Simulation summary

Formula	Symmetry	System	Functional	e²qQ/h of ²⁷Al [MHz]	Site spin magnetisation (Voronoi-cell integration) [electrons]
α-aluminum oxide	-	Si atom occupying an Al lattice site complexed with an Al vacancy defect, charge 0, spin 1, about C1 symmetry, nucleus: Al with 6 O at 1.82 to 2.00 Å, 1.94 Å from the atom with the most spin	DD-PBE0 on HSE06 geometries	3.40	-0.007
wurtzite AlN	P63mc	As on N's site, charge +3, spin 1/2, about C1 symmetry, nucleus: Al with 3 N at 1.83 to 1.87 Å and 1 As at 2.28 Å, 2.28 Å from the atom with the most spin	PBEsol on HSE06 geometries	11.0	0.004